According to HSE, a (010) slab of BaSi2 (thickness ≈ 8 Å, La substituted for the outermost Ba) has a computed band gap of 0.0 eV.